Simulation summary

non-crystalline In-Zn oxide of metal composition In:Zn = 1:1, In atom (bonded to 6 O at 2.15 to 2.28 Å), defect-free, quenched sample 1 by r2SCAN with semicore states (remark: such values missed their lab check, which had only other elements; a learned potential made the glass) -> C_Q(¹¹⁵In) 108 MHz
aqueous conversion of [CuBr(H2O)3] (tetrahedral, singlet) to [CuBr(H2O)2] (T-shaped, singlet), balanced by liquid water by ωB97M-V/SMD//B3LYP-D4 with 12 explicit outer waters and a learned potential's vibrations (remark: not checked against measurements; unsure by about 10 kJ/mol) -> standard Gibbs energy change (ΔG°, 25 °C) 2.0 kJ mol⁻¹
the aqueous cleavage of the Ga-O bond of Ga(OH)2(H2O)-OIn(OH)2(H2O) (a cluster model of an oxide of In, Ga, Zn or Sn, such as IGZO or ITO) by H2O2 (keeping its O-O bond), 3 further explicit waters, etchant at 1 mol/L, a path on which the metal first binds the new group by LC-ωPBE-D3(BJ)/SMD//B3LYP-D4 (remark: this method missed its lab check; the change with temperature is unreliable; the metal has fewer neighbors than in many solids, so may react far more easily than its film; the metal may hold too few waters; ωB97M-V's barriers on metals are below measured ones; forms with a further bridge, which can be much lower, were left out) -> log10 of the pseudo-first-order Eyring rate constant per bond in s⁻¹ at 80 °C and 1 mol/L etchant 6.2
amorphous In-Zn oxide (In:Zn = 1:3), O atom (bonded to 1 In and 3 Zn; 3.49 Å from the defect) at interstitial H (charge -1; as a hydroxyl; nearest metals Zn at 2.3 Å, Zn at 2.4 Å, Zn at 2.5 Å, Zn at 2.7 Å and Zn at 2.9 Å) by LAK on r2SCAN geometries (remark: such values missed their lab check; a learned potential made the glass; it may ionize in a larger cell; metals trap two of the electrons, and in HSE06 such forms are almost never as stable as charge +1; includes a lasting rearrangement of the glass) -> C_Q(¹⁷O) 2.24 MHz
an extra Na atom in hydrogenated amorphous silicon nitride (SiN:H) with 20% H, charge +1, mean over cells' lowest sites by r²SCAN (remark: the glass is a bond-switching model; the guest binds to a flaw of the glass in some cells) -> q_Bader(Na) 0.89 e, total magnetisation 0 μB
single oxygen vacancy with 2 extra H near the amorphous SiO2/amorphous InGaZnO4 heterointerface (model 2), 3.2 Å into the amorphous InGaZnO4 from interface 1 by HISS (remark: one site in one model; one charge is only metastable; the glass itself may hold the carrier; the passivant doesn't stay bonded at the defect; the defect moves or rebonds away from this site; includes a wider rearrangement of the stack; an unsure charge correction; its depth differs with its charge; the same calculation in HSE06 missed its lab check) -> ε(+4/+3) − E_VBM, a-InGaZnO4 3.92 eV
4H-SiC(0001), with one OH on each top Si atom, Hf atom (in C8H25HfN4; bonded to 4 N, and to O of the surface) of reacted Hf(NMe2)4 (turned into C8H25HfN4 (with H from the slab, on O)), coverage 1.02 per nm² by r2SCAN+rVV10 (remark: an idealized termination; other products may be lower) -> d_min(Hf–N) 2.06 Å, maximum bond distance r_max(Hf–N) 2.28 Å, Hf–O bond length to the surface 2.15 Å, Δz above the uppermost heavy atom of the adsorbate-free surface 2.3 Å
β-Si3N4 (P63/m), Mg on Si's site next to a vacancy of N, on the N site with 3 Si neighbours at a mean 1.73 Å, net spin 0 μB at charge +1 and 1 μB at charge 0 by DD-r2SCAN + one-dimensional multiphonon theory with HSE06 coupling (remark: one charge is never the lowest (negative U); from an extrapolated curve; other routes probably dominate; depends on where the coupling is taken; such values missed their lab check badly, and real capture can be far faster) -> direct NMP electron capture cross section, 300 K, charge state +1 2.7e-24 cm²
Si(100)-(2×1), with one OH and one H on each dimer, and every OH on the same side of the row, butanethiol adsorbed, 1.18 nm² cell by transition-state theory on ωB97M-V//r2SCAN+rVV10 (remark: not checked against measurements) -> Arrhenius desorption activation energy of the intact molecule at 250 °C 0.54 eV, log10 of the rate constant for non-dissociative desorption in s⁻¹ at 150 °C 11.4, log10 of the rate constant for non-dissociative desorption in s⁻¹ at 250 °C 12.6
Pca2_1 HfO2 (011) slab in vacuum (8 cation layers), polar axis c, with 1 × (O replaced by N on the positive face and O replaced by F on the negative face) per 37 Å² cell by r2SCAN+rVV10 (remark: not checked against measurements) -> ⟨q_Bader⟩ of cations in cation layer 7 (numbered from the surface that P points to) 2.68 e, ⟨q_Bader⟩ of cations in cation layer 8 (numbered from the surface that P points to) 2.61 e
amorphous InGaZnO_x (In/Ga/Zn molar ratio 2/3/1), Zn atom (bonded to 4 O; 2.28 Å from the defect) at interstitial H (charge -1; as H on metal; nearest metals Zn at 1.6 Å, Ga at 1.9 Å, Zn at 2.3 Å, Ga at 2.8 Å and Ga at 3.0 Å) by LAK on r2SCAN geometries (remark: such values missed their lab check; a learned potential made the glass; usually not the lowest form at this charge) -> nuclear quadrupole coupling constant C_Q of ⁶⁷Zn 26.9 MHz
gas-phase dissociative electron attachment e⁻ + Ti(NH2)(NMe2) → Ti(NH2)⁻ + NMe2 by r2SCAN-D4//ωB97X-D3(BJ) (remark: not checked against measurements; a structure keeps a stray imaginary mode) -> minimum energy thermochemically required for the reaction at 0 K 3.01 eV
gaseous In(O)Me, name: methyloxoindium by PBE0-D3(BJ)//ωB97X-D3(BJ) (remark: not checked against measurements) -> ionisation energy (vertical) 8.62 eV, adiabatic ionization energy (AIE) 8.36 eV, adiabatic electron affinity (AEA) 0.81 eV, negative-ion vertical detachment energy 1.69 eV
B at the coincidence heterointerface of Ir(111) on Si-terminated 3C-SiC(111), substituting on the most open Ir site, one solute atom per 0.77 nm², matched at 4:3 surface cells, rotated by 30°, SiC strained by 1.9% and 1.9% by r²SCAN (remark: not checked against measurements; an idealized interface, with no sites tried inside the SiC; the solute relaxes over 1 Å off that site) -> solute segregation energy, referenced to an interstitial site in bulk Ir (negative values favour segregation) -0.05 eV
formation of Hhfac* and NH2NH* from hfac* and N2H4* on Rh(211), Hhfac: hexafluoroacetylacetone (enol), hfac: hexafluoroacetylacetonate by optB88-vdW//rev-vdW-DF2 (remark: not checked against measurements) -> ΔE_rxn (species adsorbed separately) -0.21 eV
an isolated pair of neutral Mn atoms, lowest electronic state found, spin-unrestricted by scalar-relativistic r2SCAN -> N↑ − N↓ at 0.35 Å separation 0.00, N↑ − N↓ at 0.4 Å separation 0.00, N↑ − N↓ at 0.45 Å separation 2, N↑ − N↓ at 0.5 Å separation 2, N↑ − N↓ at 0.6 Å separation 2, N↑ − N↓ at 0.7 Å separation 2
bare (111)-oriented copper surface, C atom (in C2H5S; bonded to 2 H, C and S) of the adsorbed product of the step EtSH → SEt* + H* (EtSH dissociates at a bond to H), coverage 1.14 per nm² by r2SCAN ΔSCF on r2SCAN+rVV10 geometries (remark: not checked against measurements; the product may have lower forms) -> core-level C 1s binding-energy shift (relative to C bonded to 2 H, C and S in gaseous EtSH, after adding the adsorbate-free surface's work function) -2.09 eV, initial-state part of the C 1s shift (relative to C bonded to 2 H, C and S in gaseous EtSH, after adding the adsorbate-free surface's work function) 0.70 eV, final-state (screening) part of the C 1s shift (relative to C bonded to 2 H, C and S in gaseous EtSH, after adding the adsorbate-free surface's work function) -2.79 eV
amorphous InGaZnO4, O atom (bonded to 2 In and 2 Zn; 2.69 Å from the defect) at an O vacancy holding two H (charge 0; as two H on metals; the missing O was bonded to 3 In and 1 Ga; nearest metals Ga at 1.7 Å, In at 2.1 Å, In at 2.3 Å, In at 2.6 Å and Zn at 3.4 Å) by HSE06 on r2SCAN geometries (remark: such values missed their lab check; a learned potential made the glass) -> C_Q(¹⁷O) 4.19 MHz
gas-phase oxidative addition Ru(Me-amd)2(CO) + HCl → RuH(Me-amd)2Cl(CO), Me-amd: N,N'-dimethylacetamidinate by PBE0-D3(BJ)//ωB97X-D3(BJ) (remark: the same calculation in ωB97M-V missed its lab check on activation energies; part of the path wasn't followed, so the barrier may be higher; one step's saddle wasn't found in DFT) -> enthalpy change at 298 K from the separated reactants to the singlet activated complex of step 1 of 2 -16.5 kJ mol⁻¹
the gas-phase ligand exchange SiCl(CH3)3 + SiH3N(CH3)2 → Si(CH3)3(N(CH3)2) + SiH3Cl by PBE0-D3(BJ)//ωB97X-D3(BJ) (remark: not checked against measurements) -> enthalpy of the singlet transition state relative to the separated reactants at 298 K 109.8 kJ mol⁻¹
freestanding MgO thin film with (110) surfaces and 10 cation layers derived from the Fm-3m rocksalt structure, 2×2 cell, with 1 H2O taken up on each face per 50 Å² cell by PBEsol on r2SCAN+rVV10 geometries (remark: the same calculation in r2SCAN+rVV10 missed its lab check) -> surface energy σ (mean of both faces, relative to the crystal and free H2O at 0 K) 1.59 J m-2, binding energy per adsorbed H2O relative to the pristine film (negative for favorable binding) -2.402 eV
substitutional magnesium (Mg_Ga) near the interface in an amorphous HfO2-on-InGa3Zn2O8 stack, both layers amorphous, 2.9 Å into the amorphous InGa3Zn2O8 from interface 1 by HISS (remark: one site in one model; shallow levels aren't counted) -> equilibrium charge state for E_F = E_VBM of a-InGa3Zn2O8 1 e, q at E_F = E_CBM of amorphous InGa3Zn2O8 -1 e
a-Si2N2O, reaction Si-N + HBr → Si-Br + H-N of one molecule with one Si-N bond, at one 1.75 Å bond picked as typical, with the attacked Si bonded to 2 O and 2 N, and the leaving N to 3 Si at angles of 131° and 132° to the bond by PBE0-D3(BJ) on r2SCAN+rVV10 geometries (remark: a learned potential made the glass) -> calculated Γ-point band gap of the cell before the molecule is introduced 5.91 eV, calculated Γ–Γ gap of the periodic cell at the reactant-complex geometry 5.50 eV, calculated HOMO–LUMO gap of the transition-state cell at Γ 4.83 eV, calculated Γ-point band gap of the product supercell 5.76 eV
elementary step Co(CH3NC(CH3)NCH2)(ads) → Co(ads) + CH3NC(CH3)NCH2(ads) on the mixed Co/Si-terminated CoSi(100) surface by RPBE//rev-vdW-DF2 (remark: this method puts whole depositions too far uphill) -> ΔE_rxn (species adsorbed separately) 0.13 eV